According to RPBE//rev-vdW-DF2, the elementary step CuCl* → Cu* + Cl* on the Al-terminated θ-CuAl2(001) surface pre-covered with 6.2 C2H5 per nm² (surface cell area 1.46 nm²) (remark: the surface itself rearranges; the layer has a lower arrangement that the search missed) has an Ea from the adsorbed reactant of 0.72 eV.
At the rev-vdW-DF2 level, Ir(hfac)(CO)2(ads) → Ir(CF3C(O)CC(CF3)O)(CO)2(ads) + H(ads) on Ir(211) bearing 5.5 CH3 per square nanometre (1.82 nm² cell, hfac: hexafluoroacetylacetonate) (remark: this method missed its lab check on clean surfaces' barriers) shows an Ea from the adsorbed reactant of 0.77 eV, an apparent activation energy relative to the gas-phase reactant of -1.88 eV and a change in apparent activation energy relative to the clean surface, both measured from the gas phase of 0.75 eV.
According to r2SCAN+rVV10//rev-vdW-DF2, the reaction IrCl3* → IrCl2* + Cl* on Si-terminated IrSi(011) (axes b < a < c) precovered with 3.8 N(CH3)2 per nm² (1.57 nm² cell) (remark: the same calculation in rev-vdW-DF2 missed its lab check on clean surfaces' barriers; the layer rearranges into a higher form than its reference, and a lower one may exist; an adsorbed state may be short-lived; it may split as it lands; the saddle has no imaginary mode on a rigid slab; an earlier saddle may be higher) has an Ea from the adsorbed reactant of 0.04 eV.
At the rev-vdW-DF2 level, the reaction Ta((CH3)3CN)(N(CH3)2)2(NH2)* → Ta((CH3)3CN)(N(CH3)2)(NH2)* + N(CH3)2* on N-terminated ε-TaN(10-11) (remark: this method missed its lab check) shows an Ea from the adsorbed reactant of 0.42 eV.
At the RPBE//rev-vdW-DF2 level, the reaction Ti(N(CH3)2)3(Cp)* → Ti(N(CH3)2)3* + (Cp)* on Si-terminated C54-TiSi2(111) precovered with 13.2 H per nm² (surface cell area 1.82 nm²) (remark: the surface itself rearranges; the layer rearranges into a lower form than its reference; counts from the reactant's rearranged layer; the top may be too high, as its layer is in a higher form than the reactant's; the search may have missed a lower arrangement of the layer; may include a further rebuilding of the surface; the reactant is unbound in this method, so this means little) shows an Ea from the adsorbed reactant of 2.09 eV.
At the optB88-vdW//rev-vdW-DF2 level, Al(CH3CH(CH2)CH3)2F* → Al(CH3CH(CH2)CH3)2* + F* on the Al-terminated Ni2Al3(10-11) surface (remark: the same calculation in rev-vdW-DF2 missed its lab check) shows an Ea from the adsorbed reactant of 0.64 eV and an apparent activation energy relative to the gas-phase reactant of -1.68 eV.
According to rev-vdW-DF2, the reaction Ni(EtCp)2* → Ni(EtCp)* + (EtCp)* on Ni/Si-terminated NiSi(111) precovered with 3.9 I per nm² (surface cell area 1.54 nm²) (remark: this method missed its lab check on clean surfaces' barriers; the barrier may be too high, as the path starts above the reactants' lowest state) has an Ea from the adsorbed reactant of 1.45 eV.
According to optB88-vdW//rev-vdW-DF2, the reaction Rh(cod)(Cp)* → Rh(cyclo[CCH2CH2CHCHCH2CH2CH])(Cp)* + H* on Rh(211) precovered with 11.2 H per nm² (1.78 nm² cell, cod: 1,5-cyclooctadiene) (remark: the same calculation in rev-vdW-DF2 missed its lab check on clean surfaces' barriers; an adsorbate's ring lies on the surface, and has nearly left its metal; the barrier may be too high, as the path starts above the reactants' lowest state) has an Ea from the adsorbed reactant of 1.35 eV.
According to optB88-vdW//rev-vdW-DF2, the reaction Ni(CH2CHCH2)(Cp)* → Ni(CH2CHCH)(Cp)* + H* on Al-terminated NiAl(100) (remark: the same calculation in rev-vdW-DF2 missed its lab check; the barrier may be too low, as DFT didn't follow the whole path) has an Ea from the adsorbed reactant of 0.75 eV and an apparent activation energy relative to the gas-phase reactant of -3.03 eV.
According to r2SCAN+rVV10//rev-vdW-DF2, the reaction SiHF2* → SiF2* + H* on Si-terminated Mo5Si3(110) (remark: the same calculation in rev-vdW-DF2 missed its lab check) has an Ea from the adsorbed reactant of 0.86 eV.
According to optB88-vdW//rev-vdW-DF2, the dissociation of adsorbed SiCl4 into adsorbed SiCl3 and Cl on Ni(111) (remark: the same calculation in rev-vdW-DF2 missed its lab check) has an Ea from the adsorbed reactant of 0.41 eV and an apparent activation energy relative to the gas-phase reactant of -0.17 eV.
At the r2SCAN+rVV10//rev-vdW-DF2 level, the reaction Al(N(CH3)2)2F* → Al(N(CH3)2)F* + N(CH3)2* on Al-terminated D023-ZrAl3(110) (remark: the same calculation in rev-vdW-DF2 missed its lab check) shows an Ea from the adsorbed reactant of 0.88 eV and an apparent activation energy relative to the gas-phase reactant of -2.46 eV.